First-principles data

At the r2SCAN+rVV10 level, the etch step (*Si)3Si(CH3) + HF(g) → (*Si)2SiF(CH3) + *SiH (HF breaking the Si-Si back bond) on Si(111), with one CH3 on each top Si atom (1.15 nm² cell) shows an outward dipole moment of the cell at the TS relative to the unreacted surface of -0.27 e Å, a Hirshfeld charge on the reacting F atom at the transition state of -0.28 e, a Hirshfeld charge on the reacting H atom at the transition state of -0.04 e and a change Δp in the outward component of the cell's electric dipole moment from the starting surface to the final state with products adsorbed of -0.07 e Å.